Computed values

monoclinic GeSi5Sn2 in Cm, uniaxially strained by +2.4% along [001]; PBE; total energy per atom referenced to zero strain: 3.872 meV atom⁻¹; stress along the uniaxial loading direction (positive for tension): 2.160 GPa
CdTe, uniaxially strained by -0.5% along [001]; PET-OMAD-S (machine-learned potential); total energy per atom referenced to zero strain: 0.043 meV atom⁻¹; stress along the uniaxial loading direction (positive for tension): -0.097 GPa
rhombohedral AsIn4P3 in R-3m, biaxial ε∥ = -1.6%, (10-10) plane; GFN1-xTB (tight binding); total energy per atom referenced to zero strain: 3.473 meV atom⁻¹; mean in-plane stress (negative in compression): -1.821 GPa
Ba3WO6 in R-3, -0.8% biaxial strain in the (0001) plane; CHGNet 0.3.0 (machine-learned potential); total energy per atom referenced to zero strain: 0.643 meV atom⁻¹; mean in-plane stress (negative in compression): -0.666 GPa